MACE-MPA-0 (machine-learned potential) gives MnNi4Si2Ge4 (I-42m) a θD^el of 364.6 K. LDA predicts that hexagonal magnesium platinum aluminum germanide Mg3PtAl3Ge2(10-10) surface (P-62m, hexagonal) (17.5 Å thick layer) has a calculated energy band gap of 0.0 eV.